Simulation summary

When an O atom (bonded to 2 In, 1 Ga and 1 Zn; 2.92 Å from the defect) at interstitial H (charge +1; as a hydroxyl; nearest metals In at 2.5 Å, In at 2.5 Å, Zn at 2.6 Å, In at 2.7 Å and In at 2.7 Å) in reduced-density amorphous InGaZnO₄ (ρ = 4.75 g cm⁻³) is calculated with HSE06 on r2SCAN geometries (remark: such values missed their lab check; a learned potential made the glass), the ¹⁷O quadrupolar coupling constant C_Q is -1.58 MHz.